Calculated properties

LiMnCo2 (space group Fm-3m)
functional: r2SCAN
net moment: 0.00 μB per atom

Y2NCl3 (space group P21/m)
functional: HSE06
net moment: 0.00 μB per atom

NaSbO (space group P21/m)
functional: r2SCAN
net moment: 0.00 μB per atom

SrTe (space group P63/mmc)
functional: PBE
net moment: 0.00 μB per atom

MgB2O4 (space group P21/c)
functional: r2SCAN
net moment: 0.00 μB per atom

Lu3Pt2CuIn3 (space group P-62m)
functional: r2SCAN
net moment: 0.00 μB per atom

MgNi2F6 (space group P42/mnm)
functional: r2SCAN
net moment: 0.00 μB per atom

KCrVO6 (space group P-1)
functional: r²SCAN+U
net moment: 0.00 μB per atom